Calculated properties

r²SCAN+rVV10 gives BaAgPS₄ in I4̄, No. 82 a hole effective mass in the ab plane of 1.9 m0 and an effective hole mass along the crystallographic c axis of 4.5 m0.